DFT results

Calculations on PbMgSSe (R3m) (R3m order with 50% unlike pairs) with HSE06 yield a volume of 23.3 Å³ per atom. With HSE06, we obtain for ZrRuCoAl (F-43m) (remark: doubtful: the cell isn't fully relaxed) a volume of 14.4 Å³ per atom. Calculations on CuAuBiSn2 (P3m1) with PBEsol yield a volume of 23.0 Å³ per atom. Calculations on Ta5V2 (I4/mmm) with r2SCAN yield a volume of 16.8 Å³ per atom. With r2SCAN, we obtain for Lu4CuIn3 (P4/mmm) (+2.4% biaxial strain in the (001) plane) a volume of 23.7 Å³ per atom. With r2SCAN, we obtain for Ta2VWN4 (P3m1) (-1.2% biaxial strain in the (0001) plane) a volume of 9.9 Å³ per atom. With r2SCAN+D3(BJ), we obtain for NiAgBr6 (C2/m) a volume of 27.6 Å³ per atom. Calculations on FrCsMnF5 (Pmmm) with PBEsol yield a volume of 21.7 Å³ per atom.